Computed values

Compound & Symmetry & Case & Method & Remark & Result \\
\hline
ordered Hf0.5Zr0.5O2 & P-1, triclinic & Re replacing Zr, ordered compound, μ_i set to the pure elements & rev-vdW-DF2 with HSE06 band edges & not checked against measurements & formation energy with Fermi level in mid gap 7.33 eV; most stable charge with Fermi level in mid gap 1 e \\
Bi3SbTe6 & R-3m & S on Te's site, an ordered alloy, on the 6c site with 3 Bi neighbours at a mean 3.07 Å, with the pure elements as reservoirs & rev-vdW-DF2 with HSE06 band edges & not checked against measurements & formation energy with Fermi level in mid gap -0.06 eV; most stable charge with Fermi level in mid gap 0.00 e \\
BiSbTe3 & P2/m & Er on Sb's site, an ordered alloy, with the pure elements as reservoirs & HSE06 & an unsure finite-size correction; the guest's 4f shell is frozen; not checked against measurements & formation energy with Fermi level in mid gap -3.61 eV; most stable charge with Fermi level in mid gap 0.00 e; formation energy with Fermi level at valence band top (charge 0) -3.61 eV \\
tetragonal BaTiO3 & - & Li replacing Ti, atoms exchanged with reservoirs of the pure elements & r²SCAN with HSE06 band edges & the perfect host is probably unstable at 0 K; not checked against measurements & formation energy with Fermi level in mid gap 6.42 eV; most stable charge with Fermi level in mid gap -3 e \\